Calculated properties

the gas-phase dissociative electron attachment e⁻ + C2F5CH=CH2 → CH2CHCF2CF2⁻ (as loosely held pieces) + F (parent molecule: 3,3,4,4,4-pentafluoro-1-butene) was studied in CCSD(T)//ωB97X-D3(BJ) (remark: not checked against measurements), where its 0 K thermochemical threshold energy equals 3.52 eV.